DFT results

Task: estimate the DFT-r2SCAN result for ZnSnN2 (space group P3m1).
Answer: formation enthalpy 0.04 eV per atom

Task: estimate the r2SCAN+U result for tetragonal Cl5CoRb2 (space group P4/mmm, tetragonal).
Answer: mass per unit volume 2.84 g/cm^3 and decomposition energy (negative if stable) 51 meV per atom